Calculated properties

1. a-In–Ga–Zn–O with cation ratio In:Ga:Zn = 1:3:2, O atom (neighbours Ga at 1.91 Å (which has 4 O), Ga at 1.95 Å (5 O), Zn at 2.20 Å (5 O), In at 2.33 Å (6 O)), defect-free, quenched sample 1, 1 eV broadening, energy scale calibrated to ZnO's measured peak: r2SCAN with a full core hole (remark: such values missed their lab check; a learned potential made the glass) onset of the O K-edge absorption (where the cross-section reaches 0.25 Mb) 532.40 eV, centroid of the O K-edge absorption (over 528 to 548 eV) 538.25 eV, peak energy of the O K-edge absorption (1st of 4 peaks) 534.4 eV, peak energy of the O K-edge absorption (2nd of 4 peaks) 536.8 eV, peak energy of the O K-edge absorption (3rd of 4 peaks) 540.0 eV, peak energy of the O K-edge absorption (4th of 4 peaks) 546.1 eV